DFT results

compound & symmetry & case & theory & remark & most positive stable charge state [e] & lowest value of q among the stable charge states [e] \\
\hline
monoclinic As2Se3 & P2_1/c & F at the Se position (F_Se), on the 4e site with 2 As neighbours at a mean 2.41 Å & DD-RSH-CAM & this method missed its lab check & 1 & -1 \\